crystal, symmetry, system, functional, result
PbBeF6, "P2_1/m, no. 11", -, r²SCAN, computed bandgap 2.95 eV
MnHfO3, "R-3, no. 148", (0001) face, r²SCAN, surface energy per unit area 0.74 J/m²